First-principles data

O interstitial near the amorphous Al2O3/amorphous InGaZnO4 interface (0.9 Å from interface 2 in a-Al2O3, bonded to 2 O for q = +2 and to 3 Al for q = -2, EF at the VBM of a-InGaZnO4, relative to O2 molecules) was studied in DFT (r2SCAN) (remark: one site in one model; not checked against measurements), where its formation energy (charge -1) equals 2.38 eV and its formation energy (charge -2) equals 3.45 eV. Within optB88-vdW//rev-vdW-DF2, adsorbed CH2CN on Ni–Si-terminated NiSi(010) (lattice constants ordered b < a < c) (remark: the same calculation in rev-vdW-DF2 missed its lab check) is found to have a formation energy (against CH4(g), NH3(g) and H2(g)) of 2.20 eV. Rh(CH2CHCH2)2(CH2CHCH)_ads on rhodium (100) was studied in optB88-vdW//rev-vdW-DF2 (remark: the same calculation in rev-vdW-DF2 missed its lab check; a bond is so stretched that an adsorbate may be little more than its pieces; some starts fell apart, so it may be short-lived), where its formation energy (against Rh(s), CH4(g) and H2(g)) equals 6.31 eV.